First-principles data

Calculations on substitutional I on the Se site in Pt<sub>2</sub>S<sub>2</sub>SeTe (Pm) (1 in every 4 substituted) with rVV10 (remark: doubtful: it includes the strain energy of another functional's geometry) yield a substitutional energy of 0.52 eV.
Calculations on a neutral vacant In site (site 2 of 3) in In<sub>3</sub>N<sub>6</sub>Sc<sub>2</sub>Y (Cm) (24-atom supercell) with DFT-PBEsol yield a max. atomic spin moment m<sub>s</sub> of 0.142 Bohr magnetons.